First-principles data

PBEsol gives CrSbO4 [Cmmm] a polycrystalline longitudinal elastic wave velocity v_l of 7.677 km s⁻¹, a transverse elastic wave velocity in the polycrystal of 4.185 km s⁻¹ and a θ_D from the mean sound velocity of 629.2 K.
PET-OMat-S (machine-learned potential) predicts that DyAuPd4 [F-43m] has a polycrystalline longitudinal elastic wave velocity v_l of 4.021 km s⁻¹, a transverse elastic wave velocity in the polycrystal of 1.999 km s⁻¹ and a θ_D from the mean sound velocity of 256.2 K.